* rhombohedral CrMn2SbO6 (space group #146), temperature: 300, mass of: O, mass: 64.0: Boltzmann equation in the hybrid HSE06, with O's mass set to 64 (remark: without scattering by spins) mean lattice thermal conductivity at 300 K by the Boltzmann equation in HSE06, with one element's mass changed 6.17 W/(m K), lattice thermal conductivity in its best direction at 300 K by the Boltzmann equation in HSE06, with one element's mass changed 7.18 W/(m K), lattice thermal conductivity in its worst direction at 300 K by the Boltzmann equation in HSE06, with one element's mass changed 4.16 W/(m K), ratio of the best direction's lattice thermal conductivity to the worst's at 300 K by the Boltzmann equation in HSE06, with one element's mass changed 1.73, mean lattice thermal conductivity with one isotope of each element at 300 K by the Boltzmann equation in HSE06, with one element's mass changed 6.18 W/(m K), lattice thermal conductivity along a at 300 K by the Boltzmann equation in HSE06, with one element's mass changed 7.18 W/(m K)
* Mo2O3 (space group R-3c), temperature: 300, mass of: O, mass: 40.0: Boltzmann equation in the hybrid HSE06, with O's mass set to 40 (remark: without scattering by electrons) mean lattice thermal conductivity at 300 K by the Boltzmann equation in HSE06, with one element's mass changed 31.05 W/(m K), lattice thermal conductivity in its best direction at 300 K by the Boltzmann equation in HSE06, with one element's mass changed 37.48 W/(m K), lattice thermal conductivity in its worst direction at 300 K by the Boltzmann equation in HSE06, with one element's mass changed 27.83 W/(m K), ratio of the best direction's lattice thermal conductivity to the worst's at 300 K by the Boltzmann equation in HSE06, with one element's mass changed 1.35, mean lattice thermal conductivity with one isotope of each element at 300 K by the Boltzmann equation in HSE06, with one element's mass changed 33.64 W/(m K), lattice thermal conductivity along a at 300 K by the Boltzmann equation in HSE06, with one element's mass changed 27.83 W/(m K)
* double perovskite MoMnBa2O6, temperature: 300, mass of: Mo, mass: 127.6: Boltzmann equation in the hybrid HSE06, with Mo's mass set to 127.6 (remark: without scattering by spins) mean lattice thermal conductivity at 300 K by the Boltzmann equation in HSE06, with one element's mass changed 3.30 W/(m K), lattice thermal conductivity in its best direction at 300 K by the Boltzmann equation in HSE06, with one element's mass changed 3.30 W/(m K), lattice thermal conductivity in its worst direction at 300 K by the Boltzmann equation in HSE06, with one element's mass changed 3.30 W/(m K), ratio of the best direction's lattice thermal conductivity to the worst's at 300 K by the Boltzmann equation in HSE06, with one element's mass changed 1.00, mean lattice thermal conductivity with one isotope of each element at 300 K by the Boltzmann equation in HSE06, with one element's mass changed 3.32 W/(m K), lattice thermal conductivity along a at 300 K by the Boltzmann equation in HSE06, with one element's mass changed 3.30 W/(m K)
* orthorhombic CrFeMgO4 (space group #74), temperature: 300, mass of: Fe, mass: 300.0: Boltzmann equation in the hybrid HSE06, with Fe's mass set to 300 (remark: without scattering by spins) mean lattice thermal conductivity at 300 K by the Boltzmann equation in HSE06, with one element's mass changed 19.86 W/(m K), lattice thermal conductivity in its best direction at 300 K by the Boltzmann equation in HSE06, with one element's mass changed 21.01 W/(m K), lattice thermal conductivity in its worst direction at 300 K by the Boltzmann equation in HSE06, with one element's mass changed 18.48 W/(m K), ratio of the best direction's lattice thermal conductivity to the worst's at 300 K by the Boltzmann equation in HSE06, with one element's mass changed 1.14, mean lattice thermal conductivity with one isotope of each element at 300 K by the Boltzmann equation in HSE06, with one element's mass changed 20.20 W/(m K), lattice thermal conductivity along a at 300 K by the Boltzmann equation in HSE06, with one element's mass changed 21.01 W/(m K)